We ran WC on In2 S1 (Pn-3m, cubic) (remark: doubtful) and found that its average DOS within approximately ±0.2 eV of the Fermi level is 0.896 states/eV per atom.